Computed values

crystal & symmetry & case & theory & remark & result \\
\hline
Ni₃Rh & Pm3̄m & (111) facet, film thickness 4.1 Å & PBEsol+SOC & - & work function 5.19 eV \\
Co8Fe4Si3Ge & P4/mmm & - & PBEsol+DMFT & - & calculated band gap 0.00 eV \\
CmAs & - & (001) surface slab, with a thickness of about 12 Å & r²SCAN & - & net magnetic moment 3.50 μB per atom \\
AgSn2Bi & Cmcm & (001) surface, 17.1 Å film & HSE & - & calculated band gap 0.00 eV \\
AlCo₄Mn₂Sn & C2/m & - & r²SCAN & - & net magnetic moment 1.17 μB per atom \\
AlInZr₂ & P4/mmm & (110) facet, film thickness 8.6 Å & LDA & - & density of states within about 0.2 eV of the Fermi level 0.885 states/eV per atom \\
Ga2TeS & - & neutral S-on-Te antisite in a sheet, 32-atom cell & HISS & doubtful & ionization potential 6.35 eV \\
CoCuIrRh & P3m1 & (112̄0) facet, film thickness 5.3 Å & r²SCAN & - & net magnetic moment 1.04 μB per atom \\
Hf₃N₄Ti & C2/m & C incorporated on the N sublattice (site 1 of 5), substituted fraction x = 1/24 & r²SCAN & - & density of states within about 0.4 eV of the Fermi level 0.344 states/eV per atom \\
elpasolite F₆NaRb₂Ti & - & - & r²SCAN & doubtful: the cell's symmetry or starting geometry may have kept it from a lower structure & density of states within about 0.4 eV of the Fermi level 0.420 states/eV per atom \\
HfNi₅Sc₄ & P4/mmm & (101) facet, film thickness 9.2 Å & GGA-PBEsol & - & work function 3.78 eV \\
La₅SiTe₄ & I4/m & (110) facet, film thickness 14.2 Å & GGA-PBEsol & - & work function 2.97 eV \\
Nb₅Te₄ & I4/m & Re incorporated on the Nb sublattice (12-fold site), substituted fraction x = 1/25 & HISS & - & density of states within about 0.4 eV of the Fermi level 0.271 states/eV per atom \\
CaAu2Zn5 & Immm & - & GGA-PBEsol & - & density of states within about 0.2 eV of the Fermi level 0.374 states/eV per atom; shear modulus (Hill average) 17.34 GPa; Young's modulus (Hill average) 48.27 GPa; Poisson's ratio (Hill average) 0.391; longitudinal speed of sound in a polycrystal 3.302 km/s; transverse speed of sound in a polycrystal 1.395 km/s \\
Ge₃O₄ & Pbam & (010) facet, film thickness 20.9 Å & HSE & - & mean distance to the nearest neighbour 1.910 Å; distance between the film's outermost nuclei 19.44 Å; shortest distance between two atoms 1.796 Å \\
AlFeIrMn & R3m & Co incorporated on the Fe sublattice, substituted fraction x = 1/8 & r²SCAN & doubtful: it includes the strain energy of another functional's geometry & substitution energy -0.56 eV \\
wolframite-type InO₄V & P2/c & Se incorporated on the vanadium sublattice, substituted fraction x = 1/4 & HSE & doubtful: a missing or small moment may come from starting with too little spin, or none & calculated widest gap near the Fermi level 2.954 eV; calculated gap between filled and empty levels 0.000 eV \\
Ru3Ir2Co & P-3m1 & (10-10) surface, 4.6 Å film & r²SCAN & - & density of states within about 0.2 eV of the Fermi level 1.223 states/eV per atom; spin polarisation near the Fermi level -7.05 %; largest spin moment on one atom 2.042 μB \\
TaNbMoMn & P4mm & (110) surface, 8.8 Å film & r²SCAN & doubtful: the cells may be in different spin or electronic states, so their differences needn't come from the stated change & surface energy 2.81 J/m² \\
Ti4N3 & R-3m & (11-20) surface, 5.9 Å film & r²SCAN & - & surface energy 2.89 J/m² \\
Ge₂LaPd₄ & P4₂/mnm & Sn incorporated on the Ge sublattice, substituted fraction x = 1/8 & r2SCAN+SOC & doubtful: it includes the strain energy of another functional's geometry & substitution energy 0.32 eV \\
Al₇As₄P₃ & R3m & - & CAM-B3LYP & - & calculated widest gap near the Fermi level 4.839 eV; calculated gap between filled and empty levels 4.839 eV \\
CuS₂Sr & Cmcm & (001) facet, film thickness 4.5 Å & HSE & doubtful: it includes the strain energy of another functional's geometry & surface energy 0.51 J/m² \\
AsCrMoP₃ & Cm & - & HSEsol & - & calculated band gap 0.00 eV \\